amorphous indium-zinc oxide (1:5 In:Zn), Zn atom (bonded to 4 O; 2.85 Å from the defect) at interstitial H (charge +1; as a hydroxyl; nearest metals Zn at 2.3 Å, Zn at 2.4 Å, Zn at 2.8 Å, Zn at 2.8 Å and Zn at 2.8 Å) by r²SCAN (remark: not checked against measurements; a learned potential made the glass; without the cell's charged background, about 0.2 eV higher per unit of positive charge; with the core hole its sign may differ) → Zn 1s binding energy shift in the initial-state approximation, relative to the Zn mean in the pristine film -0.11 eV, ΔE<sub>B</sub>(Zn 1s, initial state) with respect to the same site in the defect-free cell -0.02 eV
amorphous gallium-zinc oxide (1:2 Ga:Zn), Zn atom (bonded to 4 O; 3.35 Å from the defect) at an O vacancy holding one H (charge -1; as H on metal; the missing O was bonded to 2 Ga and 1 Zn; nearest metals Zn at 1.8 Å, Ga at 1.9 Å, Ga at 2.1 Å, Zn at 2.7 Å and Ga at 3.4 Å) by r²SCAN (remark: not checked against measurements; a learned potential made the glass; metals trap two of the electrons, and in HSE06 such forms are almost never as stable as charge +1; without the cell's charged background, about 0.2 eV higher per unit of positive charge; with the core hole its sign may differ) → Zn 1s binding energy shift in the initial-state approximation, relative to the Zn mean in the pristine film 0.04 eV, ΔE<sub>B</sub>(Zn 1s, initial state) with respect to the same site in the defect-free cell 0.02 eV